Calculated properties

When the (311) surface of Au (Fm-3m) (12.5 Å film) is calculated with PBEsol, the N(E) within ~0.2 eV of E$_F$ is 0.305 states/eV per atom.